Formula & Symmetry & System & Method & Substitution energy [eV] \\
\hline
AgIn2Po3At & P1 & Al substituting for In (next to 4 Po), 1 in 8 & PET-MAD-S 1.6 (machine-learned potential) & -0.12 \\
RhV6Si & Pm-3, cubic & point defect Sn_Si, site fraction 1/4 & HSE06 & 1.80 \\
RbKAg2Te2 & P-3m1 & Pb substituting for Ag, 1 in 8 & r2SCAN+rVV10 & 1.21 \\
ScGeTaO6 & P42nm, tetragonal & point defect Ti_Sc, site fraction 1/4 & SevenNet-l3i5 (machine-learned potential) & 1.64 \\